Computed values

Al-doped 3C-SiC (F-43m) with 6.25% of the Si sites substituted (3.0×10²¹ cm⁻³), periodic array of neutral dopants, at the undoped r2SCAN lattice, no spin-orbit coupling | r2SCAN (remark: not checked against measurements) | band velocity relative to the undoped band's (corrected for the array's band folding, at the Fermi surface) 0.94 | spectral weight kept by the unfolded band (at the Fermi surface) 79 % | share of the band on Al (at the Fermi surface) 4.2 % | share of the band on the replaced atom before doping (at the Fermi surface) 1.7 %
a 6-atom Ru cluster on α-cristobalite SiO2(101) with 4.9 NH2 per nm², lowest form found, unreacted with the surface | HSE06+D3(BJ)//r2SCAN+rVV10 (remark: the same calculation in r2SCAN+rVV10 missed its lab check; may include a change of the surface itself; an atom lies within the surface; includes the cost of raising sunken adatoms to the surface; the program warned about an electronic state; the surface is metastable, as it has a lower form) | binding energy per atom against isolated adatoms (positive if bound) 1.52 eV
gas-phase reaction HfCl4 + SiF(OH)(OSiH3)2 → Hf(OSiF(OSiH3)2)Cl3 + HCl, second reactant: a molecular model of a silanol beside a fluoride; surface modeled: silica | transition-state theory with Eckart tunneling on ωB97M-V//ωB97X-D3(BJ) (remark: not checked against measurements; another of the model's groups binds in the highest saddle, which may lie too low; overstated, as the saddle lies below the reactants) | log10 of the rate constant in cm³ molecule⁻¹ s⁻¹ (100 °C, high-pressure limit) -15.2 | log10 of the rate constant in cm³ molecule⁻¹ s⁻¹ (200 °C, high-pressure limit) -15.5 | log10 of the rate constant in cm³ molecule⁻¹ s⁻¹ (300 °C, high-pressure limit) -15.7 | log10 of the rate constant in cm³ molecule⁻¹ s⁻¹ (400 °C, high-pressure limit) -15.7
bare AlN(10-10), surface N atom (bonded to H and 3 Al; level with the adsorbate-free surface's top heavy atom) beside reacted HCl (split into Cl (on Al) and H (on N)), coverage 1.08 per nm² | r2SCAN ΔSCF on r2SCAN+rVV10 geometries (remark: its lab check passed, but had no case like this; other products may be lower) | core-level N 1s binding energy (from the vacuum level of the adsorbate-free surface, calibrated to one measured line) 402.25 eV | core-level N 1s binding-energy shift (relative to the substrate's own line) 1.14 eV | initial-state part of the N 1s shift (relative to the substrate's own line) 0.39 eV | final-state (screening) part of the N 1s shift (relative to the substrate's own line) 0.75 eV
Ge(111):H (1 H per top Ge), etch step (*Ge)3GeH + HCl(g) → (*Ge)3GeCl + H2(g) (HCl replacing H), 1.25 nm² cell | r2SCAN+rVV10 | zero-point correction to the activation barrier (from the adsorbed state) -0.04 eV | zero-point correction to the transition-state energy (relative to the separated reactants) -0.02 eV | zero-point correction to the adsorption energy before reaction 0.02 eV | zero-point correction to the reaction energy (from the separated reactants to the separated products) -0.08 eV
aqueous oxidation of the Si-H bond of Si(SiH3)(NH2)(OH)-H (a cluster model of silicon with nitrogen) by peracetic acid, 3 further explicit waters, etchant at 1 mol/L, multistep oxidation | PBE0-D3(BJ)/SMD//B3LYP-D4 (remark: this method missed its lab check; probably overstates the barrier, as another protonated group would leave first) | Gibbs energy barrier at 25 °C (largest rise from the reactants or any minimum reached first) 35.5 kJ/mol | log10 of the Eyring rate per bond in s⁻¹ (25 °C, 1 mol/L of etchant) 6.6
reaction Al(C2H5)2(EtCp)* → Al(C2H5)(EtCp)* + C2H5* on Al/Ir-terminated IrAl(110) | optB88-vdW//rev-vdW-DF2 (remark: the same calculation in rev-vdW-DF2 missed its lab check) | activation barrier from the adsorbed reactant 0.58 eV | energy of the transition state relative to the gas-phase reactant -2.49 eV
monoclinic ZrO2, Mn-for-Zr substitution (Mn_{Zr}) | DD-RSH-CAM (remark: a further charge may be stable; this method missed its lab check) | lowest stable charge -2 e